Calculated properties

RPBE run on interstitial C impurity at a Σ17 asymmetric high-angle grain boundary in bcc Mo (61.9°, (1 -5 5)/(-7 -1 1)), site ranked 14 of 64 from the most stable by a learned potential, 0.71 solute atoms per nm² (remark: not checked against measurements) finished: segregation energy from its most stable site in bulk Mo (negative if bound) = -1.47 eV